First-principles data

| crystal | case | theory | E_vac − E_VBM [eV] |
|---|---|---|---|
| BN | atomically thin sheet, +0.75% biaxial strain in its plane | GGA-PBEsol | 5.93 |
| MoWS4 | atomically thin sheet, +3% uniaxial strain in its plane, at right angles to a shortest lattice vector, other dimensions held | GGA-PBEsol | 5.83 |